| Formula | Case | Method | Remark | Smallest pseudocubic lattice constant [Å] | Second-longest pseudocubic lattice parameter [Å] | Longest pseudocubic axis [Å] |
|---|---|---|---|---|---|---|
| monoclinic (P21/c) HfO2 with Ba on 6.25% of the cation sites and Ta on 12.5% of the cation sites | stress-free, one quasi-random Hf26Ta4Ba2O64 cell | PBEsol | not checked against measurements | 5.154 | 5.192 | 5.301 |